formula, system, functional, remark, result
amorphous In-Ga oxide (In:Ga = 1:2), "O atom (bonded to 2 In and 1 Ga at 1.79 to 2.17 Å) (the higher in coupling of 2 such), defect-free, quenched sample 3", DFT-r2SCAN, such values missed their lab check; a learned potential made the glass, quadrupole coupling C_Q of ¹⁷O 5.56 MHz; field-gradient asymmetry η 0.28
a-InGaZnO (In:Ga:Zn = 2:1:3), "O atom (bonded to 1 In, 1 Ga and 2 Zn at 1.88 to 2.23 Å), quenched, defect-free, sample ID 4", DFT-r2SCAN, such values missed their lab check; a learned potential made the glass, quadrupole coupling C_Q of ¹⁷O 2.71 MHz; field-gradient asymmetry η 0.18
a-InGaZnO (In:Ga:Zn = 1:4:1), "O atom (bonded to 3 Ga; 2.85 Å from the defect) (the higher in coupling of 2 such) at an O vacancy holding one H (charge +1; as H on metal; the missing O was bonded to 3 Ga; nearest metals Ga at 1.7 Å, Ga at 1.9 Å, Ga at 2.4 Å, Ga at 3.6 Å and Ga at 3.8 Å)", LAK on r2SCAN geometries, such values missed their lab check; a learned potential made the glass, quadrupole coupling C_Q of ¹⁷O 5.73 MHz
amorphous Ga-Zn mixed oxide with a molar Ga-to-Zn ratio of 2:1, "O atom (bonded to 2 Ga and 1 Zn; 3.45 Å from the defect) at an O vacancy holding one H (charge +1; as H on metal; the missing O was bonded to 3 Ga; nearest metals Ga at 1.8 Å, Ga at 1.9 Å, Ga at 2.8 Å, Ga at 3.5 Å and Ga at 3.7 Å)", LAK on r2SCAN geometries, such values missed their lab check; a learned potential made the glass; includes a lasting rearrangement of the glass, quadrupole coupling C_Q of ¹⁷O -4.97 MHz
amorphous In-Ga mixed oxide with a molar In-to-Ga ratio of 1:5, "O atom (bonded to 1 In and 2 Ga; 3.07 Å from the defect) at interstitial H (charge +1; as a hydroxyl; nearest metals Ga at 2.4 Å, Ga at 2.5 Å, Ga at 2.6 Å, Ga at 3.0 Å and Ga at 3.4 Å)", LAK on r2SCAN geometries, such values missed their lab check; a learned potential made the glass, quadrupole coupling C_Q of ¹⁷O 5.71 MHz
amorphous Ga-Zn mixed oxide with a molar Ga-to-Zn ratio of 1:1, "O atom (bonded to 1 Ga and 3 Zn; 2.62 Å from the defect) at an O vacancy holding one H (charge +1; as H on metal; the missing O was bonded to 1 Ga and 3 Zn; nearest metals Zn at 1.7 Å, Zn at 2.0 Å, Ga at 2.1 Å, Zn at 2.9 Å and Ga at 3.4 Å)", DFT-r2SCAN, "such values missed their lab check; a learned potential made the glass; the sign means little, as η is near 1", quadrupole coupling C_Q of ¹⁷O -2.30 MHz; field-gradient asymmetry η 0.96
a-InGaZnO (In:Ga:Zn = 2:3:1), "O atom (bonded to 1 In, 1 Ga and 2 Zn at 1.92 to 2.29 Å), quenched, defect-free, sample ID 5", DFT-r2SCAN, such values missed their lab check; a learned potential made the glass, quadrupole coupling C_Q of ¹⁷O -2.24 MHz; field-gradient asymmetry η 0.49
amorphous In-Ga-Zn oxide (In:Ga:Zn = 3:2:1), "O atom (bonded to 2 In and 1 Ga; 2.58 Å from the defect) at interstitial H (charge +1; as a hydroxyl; nearest metals In at 2.6 Å, In at 2.7 Å, In at 2.7 Å, Ga at 2.8 Å and In at 3.0 Å)", LAK on r2SCAN geometries, such values missed their lab check; a learned potential made the glass, quadrupole coupling C_Q of ¹⁷O 3.06 MHz
amorphous In-Ga mixed oxide with a molar In-to-Ga ratio of 1:1, "O atom (bonded to 1 In and 2 Ga; 3.92 Å from the defect) at an O vacancy holding one H (charge -1; as H on metal; the missing O was bonded to 1 In and 3 Ga; nearest metals In at 1.5 Å, Ga at 1.7 Å, Ga at 2.1 Å, Ga at 2.7 Å and Ga at 3.0 Å)", HSE06 on r2SCAN geometries, "such values missed their lab check; a learned potential made the glass; metals trap two of the electrons, and in HSE06 such forms are almost never as stable as charge +1; includes a lasting rearrangement of the glass; the sign means little, as η is near 1", quadrupole coupling C_Q of ¹⁷O 4.43 MHz
amorphous In-Zn mixed oxide with a molar In-to-Zn ratio of 5:1, "O atom (bonded to 3 In and 1 Zn at 1.97 to 2.30 Å), quenched, defect-free, sample ID 5", HSE06 on r2SCAN geometries, such values missed their lab check; a learned potential made the glass, quadrupole coupling C_Q of ¹⁷O -2.18 MHz
amorphous Ga-Zn oxide (Ga:Zn = 5:1), "O atom (bonded to 3 Ga; 3.61 Å from the defect) at interstitial H (charge +1; as a hydroxyl; nearest metals Ga at 2.4 Å, Ga at 2.5 Å, Ga at 2.9 Å, Ga at 3.1 Å and Zn at 3.3 Å)", HSE06 on r2SCAN geometries, such values missed their lab check; a learned potential made the glass, quadrupole coupling C_Q of ¹⁷O 5.58 MHz
a-Ga2O3, "O atom (bonded to 3 Ga at 1.84 to 1.96 Å) (the higher in coupling of 2 such), quenched, defect-free, sample ID 6", DFT-r2SCAN, such values missed their lab check; a learned potential made the glass, quadrupole coupling C_Q of ¹⁷O 5.98 MHz; field-gradient asymmetry η 0.32
amorphous Ga-Zn mixed oxide with a molar Ga-to-Zn ratio of 1:2, "O atom (neighbours Zn at 1.95 Å (which has 4 O), Zn at 1.95 Å (4 O), Zn at 1.99 Å (3 O), Zn at 2.06 Å (4 O); 2.98 Å from the defect) at an O vacancy (charge 0; the missing O was bonded to 1 Ga and 2 Zn; nearest metals Zn at 1.3 Å, Ga at 1.6 Å, Zn at 1.7 Å, Zn at 3.4 Å and Ga at 3.5 Å)", LAK on r2SCAN geometries, such values missed their lab check; a learned potential made the glass, quadrupole coupling C_Q of ¹⁷O 3.44 MHz; field-gradient asymmetry η 0.73
amorphous In-Zn mixed oxide with a molar In-to-Zn ratio of 2:1, "O atom (bonded to 2 In and 2 Zn at 1.95 to 2.29 Å), quenched, defect-free, sample ID 4", DFT-r2SCAN, such values missed their lab check; a learned potential made the glass, quadrupole coupling C_Q of ¹⁷O 1.53 MHz; field-gradient asymmetry η 0.77